We ran HSE06 on a Sc-on-Y substitution (Sc_Y) (site 3 of 3) in MgY₃Ag₄ [No. 123] (1 of 12 replaced) and found that its density of electronic states g(E) within roughly 0.4 eV on either side of the Fermi level is 0.595 states/eV per atom.
When the (010) surface of Ca₂AlSi [No. 38] (19.9 Å thin film) is calculated with r²SCAN+D3(BJ)-ATM, the surface energy per unit area is 1.1 J m⁻².
When Mg₁₂RhIn₃ [No. 123] is calculated with r2SCAN, the density of electronic states g(E) within roughly 0.4 eV on either side of the Fermi level is 0.407 states/eV per atom.
We ran HSE06 on MnAu3 [I4/mmm] (remark: doubtful: it includes the strain energy of another functional's geometry) and found that its formation energy from the elements is -0.3 eV/atom.